DFT (r2SCAN) predicts that Na₃TaNb₂O₆ [P6₃/mmc, No. 194] has a formation energy of -2.5 eV/atom.
DFT-PBEsol predicts that Sc₂Fe₃Ga₄ [Fmmm, No. 69] has an average phonon-limited current spin polarization of 47 %, a highest spin polarisation of the phonon-limited conductivity along any direction of 70 %, an absolute value of the average spin polarisation of the phonon-limited current of 47 % and a minimum eigenvalue of the electron-phonon resistivity tensor ρe-ph at room temperature of 28.19 μΩ·cm.
DFT-PBEsol gives La₂SiO₅ [P2₁/c, No. 14] a theoretical energy band gap of 4.6 eV. Experimentally, La2SiO5 (P21/c) has an optical gap of 4.94 eV (undoped, indirect Tauc plot, diffuse reflectance).
hybrid DFT (HSE06) predicts that BF₃ [Pm-3m, No. 221] has a theoretical energy band gap of 8.0 eV.
DFT (r2SCAN) predicts that ZrW₂N₄ [Pnnm, No. 58] has a D_calc of 10.70 g/cm3, a decomposition energy ΔEd (compound minus competing phases) of -106 meV per atom, a cohesive energy of the solid of 6.89 eV/atom and a DOS(EF) of 0.04 per eV per atom.
r2SCAN+U predicts that CrRhMoO₆ [P4₂nm, No. 102] has a max. atomic moment of 2.34 μB, a volume magnetization μ0M of 0.00 T and an energy change from FM to the most stable non-FM ordering of -9 meV per magnetic atom.
DFT (r2SCAN) gives RuPtAl₂ [P4/mmm, No. 123] a formation energy of -1.0 eV/atom.
r2SCAN+rVV10 predicts that NaLi2Ga9Sn3P12 [P3m1] (temperature: 300) has a direction-averaged phonon thermal conductivity of the isotopically pure crystal at room temperature from the Boltzmann transport equation with r2SCAN of 11.74 W/(m·K), a τ_4ph⁻¹/τ_tot⁻¹ for heat-carrying modes (r2SCAN-BTE, T = 300 K) of 11.2 % and a phonon mean-free-path at a normalised accumulated thermal conductivity of 0.5 at room temperature (Peierls–Boltzmann equation, r²SCAN) of 63.8 nm.
DFT (r2SCAN) gives Sr₂₁La₆O₂₆ [R3m, No. 160] a cell volume per atom of 18 Å³ per atom.
the Bethe-Salpeter equation for an X-ray absorption spectrum (on r2SCAN's bands) predicts that Cs₂Nb(O₂)F₅ [Fmm2, No. 42] has an O K-edge XANES first-peak cross section (BSE) of 6.33 Mb.
DFT (r2SCAN) gives MgSi₂C₂ [P-6m2, No. 187] a formation energy of -0.1 eV/atom.
r2SCAN, with independent particles gives Zr₃TiTa₁₆N₂₄ [P312, No. 149] a film extinction coefficient at 248 nm of 1.58 and a film refractive index at 248 nm of 2.76.
DFT (r2SCAN) predicts that BeZnSn₂As₄ [I-4, No. 82] has a cell volume per atom of 24 Å³ per atom.
AMSET without the carriers' screening of phonons (r2SCAN's bands fitted to HSE06's, with spin-orbit coupling) gives Cs₂NaPt₃RhTe₆ [R-3m, No. 166] (temperature: 300, bands: hse06, carriers: holes, doping: 19) a p-type carrier mobility at room temperature computed with AMSET of 46 cm² V⁻¹ s⁻¹, a hole mobility μh at room temperature along the second-highest-mobility axis (AMSET) of 55 cm² V⁻¹ s⁻¹, a POP share of the total hole scattering rate at room temperature (pure crystal) of 90 %, a Fröhlich scattering rate for holes in the pristine material at room temperature of 54.6 per ps, an AMSET carrier mobility at a p-type doping level of 10¹⁹ cm⁻³ and T = 300 K of 33 cm² V⁻¹ s⁻¹ and an AMSET electrical conductivity at room temperature for a hole concentration of 10¹⁹ cm⁻³ of 52 S/cm.
DFT (r2SCAN) gives the (010) surface of KCaAu10 [Pmmm] a surface energy σ of 0.7 J m⁻².
Boltzmann equation in PET-MAD, on a structure that the potential relaxed and DFT didn't predicts that Cs8Pb7CdO12 [R3] (temperature: 300) has an off-diagonal share of the lattice thermal conductivity at room temperature in an MLIP-based BTE calculation of 33.67 %, a 4ph share of the total scattering rate of heat-carrying phonons at room temperature (phonon BTE with an ML potential) of 13.2 %, a Λ at κ_cum/κL = 0.5 (MLP-based phonon BTE, 300 K) of 20.4 nm, a lattice thermal conductivity along the a axis at room temperature from the Boltzmann transport equation with a machine learning interatomic potential of 0.60 W/(m·K), a κL along b at room temperature (BTE, MLIP) of 0.60 W/(m·K) and a κL,c(300 K) from MLIP + phonon BTE of 0.62 W/(m·K).